First-principles data

We ran rev-vdW-DF2 on adsorbed Ta(CH3O)4(NH2) on ε-TaN(10-11) (N termination) (remark: a bond is so stretched that an adsorbate may be little more than its pieces; some starts fell apart, so it may be short-lived) and found that its minimum bond length from adsorbed-species tantalum to surface nitrogen is 2.05 angstrom, its shortest adsorbate-surface Ta-Ta bond length is 2.98 angstrom, its minimum bond length from adsorbed-species oxygen to surface tantalum is 2.07 angstrom, its minimum bond length from adsorbed-species nitrogen to surface tantalum is 2.21 angstrom, its longest tantalum-oxygen bond length in the adsorbate is 2.15 angstrom and its longest carbon-oxygen bond length in the adsorbate is 1.44 angstrom.